| Compound | Space group | System | Functional | Result |
|---|---|---|---|---|
| Ti5ZnSb2 | I4/mcm, no. 140 | - | r²SCAN+SOC | density of states within about 0.4 eV of the Fermi level 0.896 states/eV per atom |
| Hf2Ti4In2C | I4/mmm, no. 139 | neutral Hf self-interstitial (Hf_i), 36-atom simulation cell | BEEF-vdW | density of states within about 0.4 eV of the Fermi level 0.940 states/eV per atom |
| Pd2BiO4 | P-1 | - | DFT-LDA | density of states within about 0.4 eV of the Fermi level 0.241 states/eV per atom |
| LaAu4Sb | F-43m, no. 216 | neutral missing La atom (v_La), 24-atom simulation cell | WC | density of states within about 0.4 eV of the Fermi level 0.371 states/eV per atom |
| In4Al2N5As | Cm, no. 8 | Zn substituting for Al (Zn_Al) (4-fold site), 1 out of 6 | r2SCAN meta-GGA | density of states within about 0.4 eV of the Fermi level 0.036 states/eV per atom |
| Sr2Ag3In6 | P31m, no. 157 | - | r²SCAN+D3(BJ) | density of states within about 0.4 eV of the Fermi level 0.396 states/eV per atom |
| HfPdNiAl | P-3m1, no. 164 | neutral Al self-interstitial (Al_i), 32-atom simulation cell | rev-vdW-DF2 | density of states within about 0.4 eV of the Fermi level 0.509 states/eV per atom |
| Ni7Sn8 | P2/m | neutral Ni-on-Sn antisite (next to 7 Ni), 30-atom cell | HSE06 hybrid DFT | density of states within about 0.4 eV of the Fermi level 0.359 states/eV per atom |
| Co2FeSi | Fm-3m | Na substituting for Co, 1 in 16 | OFR2 | density of states within about 0.4 eV of the Fermi level 0.784 states/eV per atom; spin polarisation near the Fermi level -59.01 %; net spin moment of the cell 43.73 μB; largest spin moment on one atom 2.921 μB |
| ζ′-Au₅Sn | - | rhenium atom occupying a tin lattice site, 1-in-4 replacement | r2SCAN meta-GGA | density of states within about 0.4 eV of the Fermi level 0.415 states/eV per atom |
| CuCo2Te4 | I41/amd, no. 141 | - | vdW-DF-cx | density of states within about 0.4 eV of the Fermi level 0.490 states/eV per atom |
| Sc5CSe4 | I4/m, no. 87 | Cl substituting for Se (Cl_Se), 1 out of 12 | HISS | density of states within about 0.4 eV of the Fermi level 0.374 states/eV per atom |